clean InP(111)A-2×2, reaction Sb(CH3)3(g) → Sb(CH3)2* + CH3* (dissociative adsorption; Sb(CH3)2 goes to the P atom and CH3 to the In atom) at two bonded surface atoms (bare In and bare P), 1.80 nm² cell
functional: r²SCAN+rVV10
length of the newly formed Sb-P bond in the product: 2.59 Å
length of the newly formed C-In bond in the product: 2.19 Å